Computed values

Within ωB97M-V/SMD//B3LYP-D4 with no outer waters, [Hf(NCS)(OH)3(H2O)2] in aqueous solution (distorted octahedral, singlet, ligand bound by 1 N; ligand, in any protonation state: thiocyanate) is found to have a Hf partial atomic charge (IAO) of 1.69 e, an IAO fragment charge of the NCS ligand of -0.67 e, an IAO group charge averaged over the hydroxide ligands of -0.46 e, an average intrinsic atomic orbital (IAO) charge per coordinated water molecule of 0.18 e and a partial charge on the most positive H atom from intrinsic atomic orbital analysis of 0.441 e. [Hf(C5H7O2)(OH)3(H2O)] in aqueous solution (distorted octahedral, singlet, ligand bound by 2 carbonyl O; ligand, in any protonation state: acetylacetonate) was studied in ωB97M-V/SMD//B3LYP-D4 with no outer waters, where its Hf partial atomic charge (IAO) equals 1.70 e, its intrinsic atomic orbital charge on the acetylacetonate ligand equals -0.42 e, its IAO charge on the water ligand equals 0.17 e, its IAO group charge averaged over the hydroxide ligands equals -0.49 e and its partial charge on the most positive H atom from intrinsic atomic orbital analysis equals 0.438 e.